First-principles data

| Compound | Symmetry | Theory | Remark | Formation energy referenced to the F-43m phases of AuCdSb and AgCdSb [meV/atom] |
|---|---|---|---|---|
| Ag₃AuCd₄Sb₄ | P-43m, no. 215 | PBE | doubtful: the cell and its end members may not have kept one structure | 1.516 |